First-principles data

Sb_4 cluster on Ru(0001) fully covered with H occupying the fcc hollow sites, lowest-lying isomer found, unreacted with the support
functional: RPBE
remark: the same calculation in r2SCAN+rVV10 missed its lab check; includes the adatoms' reaction with the surface's H
per-atom dissociation energy of the supported cluster into isolated adatoms: -0.14 eV
single-atom removal energy, referenced to an isolated adatom on the surface: -0.33 eV